| Formula | Symmetry | Functional | Result |
|---|---|---|---|
| SrAg4Sb2 | R-3m | DFT (r2SCAN) | calculated electronic band gap Eg with SOC included 0.00 eV |
| monoclinic KNaCuP2O7 | P21/c | DFT (r2SCAN) | a-axis electron effective mass 49 m0 |
| trigonal Ba3CaPt2O9 | P-3m1 | DFT (r2SCAN) | ρλ along the worst axis 47.3 ×10⁻¹⁶ Ω m²; current spin polarization -100 % |
| orthorhombic Y5As4S | Immm | DFT (r2SCAN) | PDOS(EF) of yttrium 4d orbitals per eV per atom of Y 0.30; PDOS(EF) of arsenic 4s orbitals per eV per atom of As 0.001; PDOS(EF) of arsenic 4p orbitals per eV per atom of As 0.061; PDOS(EF) of sulfur 3p orbitals per eV per atom of S 0.033 |
| tetragonal Sr2Pd3BiSb4 | P-4m2 | r²SCAN+rVV10 | unscreened Drude ħω_p 2.77 eV; lowest principal unscreened plasma frequency 1.80 eV; lowest plasmon energy 12.60 eV; total solar absorptance of an opaque surface 49 %; visible light transmittance of a 10 nm film 28 %; hyperbolic bandwidth 0.00 eV |
| tetragonal La4SiAs2 | I-42d | r²SCAN+rVV10 | imaginary part of the dielectric constant due to interband transitions at 0.5 eV 29; imaginary part of the dielectric constant due to interband transitions at 0.75 eV 9.0; imaginary part of the dielectric constant due to interband transitions at 1 eV 11; imaginary part of the dielectric constant due to interband transitions at 1.25 eV 19; imaginary part of the dielectric constant due to interband transitions at 1.5 eV 19; imaginary part of the dielectric constant due to interband transitions at 2 eV 7.7 |
| triclinic C28H28Br2N2O12 | P-1 | r²SCAN+rVV10 | 2p-projected electron count per C site in the occupied bands 2.6; C 2p-band center vs. VBM (occupied states) -4.82 eV; 1s-projected electron count per H site in the occupied bands 0.6; H 1s-band center vs. VBM (occupied states) -6.12 eV; 2p-projected electron count per O site in the occupied bands 4.8; O 2p-band center vs. VBM (occupied states) -3.17 eV |
| monoclinic PbReO4F | C2/m | r²SCAN+rVV10 | conduction-band effective mass 2.30 m0 |